DFT results

* TaNbO5 (P2/m), -0.5% biaxial strain in the (100) plane: DFT-PBEsol hole eff. mass (directional harmonic avg.) 1.718 m_0, energy relative to the unstrained structure 0.748 meV/atom, mean biaxial stress (tension positive) -1.594 GPa
* AlAs3Ga2 (Imm2), +2% biaxial strain parallel to (001): HSE06@PBE theoretical VBM–CBM gap 1.39 eV
* 1T-hafnium disulfide, -1% biaxial strain parallel to (0001): PBE+D3(BJ) perpendicular strain ε⊥ along the (0001) normal 0.357 %
* C2N2NbW3 (Pmm2): DFT-r2SCAN density of electronic states g(E) within roughly 0.2 eV on either side of the Fermi level 0.196 states/eV per atom
* Se4SnTi (P2/m), at 4 GPa: PBE+D3(BJ) average volume per atom 21.6 Å3/atom
* Al2CS (R3m), under uniaxial strain of +2% in the [11-20] direction: WC theoretical VBM–CBM gap 0.66 eV
* O2SnZn (P4mm), keeping the CdSnO2 lattice: HSE06@PBE theoretical VBM–CBM gap 2.22 eV
* Ca2O (R-3m): PBE+D3(BJ) density of electronic states g(E) within roughly 0.2 eV on either side of the Fermi level 0.392 states/eV per atom, mean carrier speed at the Fermi energy 2.281 10⁵ m/s
* 2H-silver cobalt oxide (P6_3/mmc), (0001)-plane biaxial strain: +2.25%, cell clamped out of plane: DFT-r2SCAN lowest ω_opt(Γ) (< 0 if imaginary) 43.03 cm^-1
* AsMn3Pt (P-4m2): DFT-r2SCAN density of electronic states g(E) within roughly 0.4 eV on either side of the Fermi level 0.415 states/eV per atom
* BrI2Na3 (P4/mmm): PET-OMAD-S (machine-learned potential) ΔHf -1.33 eV per atom
* BrIKRb (P4/mmm), +1.2% biaxial strain parallel to (001): DFT-PBE lowest ω_opt(Γ) (< 0 if imaginary) 28.86 cm^-1, ⟨ε∞⟩ 2.586, n∞ (orientational average) 1.608, refractive index difference ne − no 0.002
* Ge3Ru4Sn (R3), +2.4% biaxial strain parallel to (0001): DFT-PBEsol length of lattice vector a 7.040 Å, cell parameter along the c axis 8.535 Å, crystal density 10.07 g/cm3, average nearest-neighbour interatomic distance 2.498 Å, shortest bond length from Ge to its first coordination sphere 2.480 Å, maximum distance from Ge to its first-shell neighbors 3.109 Å
* YAgSb2 (P4/nmm): DFT-r2SCAN (remark: doubtful: it includes the strain energy of another functional's geometry) ΔHf -0.70 eV per atom
* Ru2Y (P6_3/mmc): LAK (remark: doubtful: it includes the strain energy of another functional's geometry) ΔHf -0.33 eV per atom
* Bi2CoFeO6 (R3): DFT-PBEsol average volume per atom 11.4 Å3/atom